Computed values

compound & symmetry & system & theory & remark & result & expt. \\
\hline
Sc2TiPt9 & No. 123 & neutral Pt monovacancy (VPt) (site 3 of 4), 24-atom cell & r²SCAN & - & density of states within about 0.4 eV of the Fermi energy 0.510 states/eV per atom & - \\
SrCu2Se2 & P-3m1 & (11-20) surface, 8.2 Å film & r²SCAN & - & IP 3.74 eV & - \\
ordered Cd3SnS2Te0.5Se1.5 & No. 42 & - & r²SCAN & - & density of states within about 0.4 eV of the Fermi energy 0.115 states/eV per atom; ΔH_mix relative to Cd3SnS2Se2 (Pmm2) and Cd3SnS2Te2 (Pmm2) 3.342 meV per atom & - \\
Ca3Ag6SnSi5 & No. 42 & - & PET-MAD-S 1.6 (machine-learned potential) & - & compression modulus 75 GPa & - \\
Ca2Pd4InSn & - & (10-10) film, about 8 Å thick, with Eu for the outermost Ca & GGA-PBEsol & - & net magnetic moment μ 0.89 μB/atom & - \\
Fe3CoPt4 & P4/mmm & (110) surface, 5.7 Å film & GGA-PBEsol & - & work function Φ 5.14 eV & - \\
Sr3CoIrO6 & No. 167 & Nb replacing Ir (NbIr), 1 in 4 & r²SCAN & - & density of states within about 0.4 eV of the Fermi energy 0.294 states/eV per atom; spin polarisation of the electronic states near the Fermi level -79.85 %; total spin moment m_s of the cell 14 Bohr magnetons; largest local magnetic moment (spin contribution) 2.723 Bohr magnetons & - \\
YRh7 & No. 225 & - & SOGGA & - & density of states within about 0.4 eV of the Fermi energy 0.989 states/eV per atom & - \\
rhombohedral Sb & R-3m & - & LDA (VWN) & - & calculated band gap 0.00 eV & Sb (amorphous): band gap = 0.1 eV \\
ordered In0.2Al0.8Sb & No. 82 & - & PET-OMat-S (machine-learned potential) & without LO-TO splitting & highest Γ-point phonon frequency 298 cm^-1 & - \\
Au3Ag2 & No. 139 & - & EAM (force field) & - & lowest zone-centre optic mode frequency (negative when imaginary) 46.90 cm^-1 & - \\
HfFe2Ni3 & Imm2 & - & DFT-LDA & doubtful: it includes the strain energy of another functional's geometry & ΔH_mix relative to HfFe5 (F-43m) and HfNi5 (F-43m) 51.82 meV per atom & - \\
Zn3Se2Te & No. 119 & As replacing Se (AsSe), 1 in 10 & HSE & - & calculated largest gap near E_F 1.988 eV; calculated E_LUMO − E_HOMO 0.000 eV & - \\
Ba3Zn4Ge2 & No. 12 & - & PET-MAD-S 1.6 (machine-learned potential) & without LO-TO splitting & highest Γ-point phonon frequency 175 cm^-1 & - \\
TiCuAl & No. 187 & (11-20) surface plane, 4.2 Å film & GGA-PBEsol & - & E_surf 1.92 J m-2 & - \\
ordered Mg0.5Hg0.5Te & No. 115 & neutral Li interstitial (Li_{i}), 32-atom cell, from the pure elements & GGA-PBEsol & doubtful & formation energy -0.72 eV & - \\
21R-SiC & - & Cd replacing Si (CdSi) (site 3 of 7), 14.3% Cd & GFN1-xTB (tight binding) & - & calculated largest gap near E_F 1.191 eV; calculated E_LUMO − E_HOMO 0.000 eV & undoped SiC (21R, R3m): band gap = 2.86 eV (exciton energy gap, at 4.2 or 6 K) \\
MgRh2 & No. 194 & (10-10) surface plane, 4.4 Å film & GGA-PBEsol & - & E_surf 1.86 J m-2 & - \\
Fe2Pt4Ni3 & No. 12 & - & BEEF-vdW & - & net magnetic moment μ 1.03 μB/atom & - \\
CuBC4N4 & No. 215 & Nb replacing Cu (NbCu), 1 in 4 & GGA-PBEsol & doubtful: two programs disagree under PBEsol & substitutional energy 1.22 eV & - \\
ordered LaP0.5As0.5 & No. 123 & (110) surface plane, 6.0 Å film & HSE & doubtful: this k-mesh is coarse for a metal & EA 3.41 eV & - \\
Y2ScAlO6 & No. 14 & (010) surface plane, 8.3 Å film & HSE & - & E_surf 1.39 J m-2 & - \\
Au8Sn & I4/mmm & - & GGA-PBEsol & - & ΔE_f -0.02 eV per atom & - \\
Hf6N5 & C2/m & (110) surface, 4.6 Å film & r²SCAN+rVV10 & - & calculated band gap 0.00 eV & - \\
Ir2BiO6 & No. 162 & (11-20) surface plane, 10.6 Å film & GGA-PBEsol & not the ground state & density of states within about 0.2 eV of the Fermi energy 0.767 states/eV per atom; spin polarisation of the electronic states near the Fermi level -0.59 %; largest local magnetic moment (spin contribution) 0.170 Bohr magnetons & - \\
CoPdPt7 & No. 42 & - & GGA-PBEsol & - & density of states within about 0.4 eV of the Fermi energy 1.312 states/eV per atom; spin polarisation of the electronic states near the Fermi level -26.51 %; largest local magnetic moment (spin contribution) 2.085 Bohr magnetons & - \\
Mg2TiO4 & No. 55 & vanadium replacing Ti, 1 in 4 & r²SCAN0 & doubtful & calculated largest gap near E_F 4.309 eV & - \\
AuAg8 & No. 139 & (100) surface plane, 4.3 Å film & vdW-DF & - & calculated band gap 0.00 eV & - \\
MgTi2Ir2 & - & thin film exposing the (101) face, about 11 Å thick (on the ordered crystal's own axes) & HSE & - & work function Φ 3.75 eV & - \\
ordered PbS0.2Se0.6Te0.2 & No. 8 & neutral Se monovacancy (VSe) (site 2 of 3), 30-atom cell, from the pure elements & SCAN+rVV10 & doubtful: it includes the strain energy of another functional's geometry & formation energy 2.31 eV & - \\
AgFeS2O8 & C2/m & neutral O interstitial, 36-atom cell & HSE & not the ground state & largest host-atom relaxation distance 0.870 Å & - \\
Ge6Si3C & Cm & Bi substituting for Ge (site 3 of 6), 1 in 18 & HSE & - & substitutional energy 1.96 eV & - \\